Computed values

We ran MACE-MPA-0 (machine-learned potential) on InGaAlP₃ (Cc) and found that its formation enthalpy is -0.42 eV/atom.
When HfNi₂Ge (P6₃/mmc) is calculated with MACE-MPA-0 (machine-learned potential), the formation enthalpy is -0.64 eV/atom.
We ran SCAN on Ba₂ZrFeO₆ (Fm3̄m) (remark: doubtful) and found that its formation enthalpy is -2.94 eV/atom.
When ScNiAl₂ (Cmcm) is calculated with r2SCAN+rVV10, the formation enthalpy is -0.69 eV/atom.
When Hf₄ZrTiSn₂ (I4/mmm) is calculated with RPA@r2SCAN, the formation enthalpy is -0.29 eV/atom.
When Sc₆SbAs₂Se₃ (C2/m) is calculated with BEEF-vdW, the formation enthalpy is -1.39 eV/atom.
We ran RPA@r2SCAN on Ta2S5 (Cmmm) and found that its formation enthalpy is -0.74 eV/atom.
When AuZn (Pmma) is calculated with PET-MAD-S 1.6 (machine-learned potential) (remark: doubtful), the formation enthalpy is -0.22 eV/atom. As measured, AuZn (Pm-3m) has a formation enthalpy of -46.1 kJ/mol (298 K).
When AlSe (C2/m) is calculated with PET-OMAD-S (machine-learned potential) (remark: doubtful: it includes the strain energy of another functional's geometry), the formation enthalpy is -0.62 eV/atom.
When TiOsIrIn (F4̄3m) is calculated with mBEEF, the formation enthalpy is -0.39 eV/atom.
We ran r2SCAN on Na₂Pt₃Se₄ (Fmmm) and found that its formation enthalpy is -0.62 eV/atom.
When BaCaZn2Al2 (P-3m1) is calculated with PET-OMAD-S (machine-learned potential), the formation enthalpy is -0.24 eV/atom.
When Na₂Al₂S₃Se (C2) is calculated with PBEsol+SOC (remark: doubtful: it includes the strain energy of another functional's geometry), the formation enthalpy is -1.16 eV/atom.
When SrPt₂Cu₃ (P6/mmm) is calculated with PBEsol, the formation enthalpy is -0.32 eV/atom.
We ran MACE-MPA-0 (machine-learned potential) on TiTa₂Cr (P4/mmm) and found that its formation enthalpy is 0.03 eV/atom.
We ran PBEsol on ZrTaSi (Imma) and found that its formation enthalpy is -0.51 eV/atom.
When Ir₆Zn₃AlGa₂ (Immm) is calculated with HSE06, the formation enthalpy is -0.60 eV/atom.
When Pd₅AlGe (P4/mmm) is calculated with HSE06 (remark: doubtful: it includes the strain energy of another functional's geometry), the formation enthalpy is -0.76 eV/atom.
We ran r2SCAN on LaBiAl2O6 (I4mm) and found that its formation enthalpy is -2.93 eV/atom.
We ran r2SCAN on LaHSe2 (P21/m) and found that its formation enthalpy is -1.47 eV/atom.
We ran PBEsol on Hf₃TaNi₂ (Fmm2) and found that its formation enthalpy is -0.31 eV/atom.
We ran RPA@r2SCAN on YSnN₂ (R3̄m) and found that its formation enthalpy is -0.51 eV/atom.
When GeSi4C5 (P3m1) is calculated with HSE06 (remark: doubtful: it includes the strain energy of another functional's geometry), the formation enthalpy is -0.17 eV/atom.
We ran r2SCAN+D3(BJ) on Hf₂Pt₂Se₇Te (Pm) and found that its formation enthalpy is -0.88 eV/atom.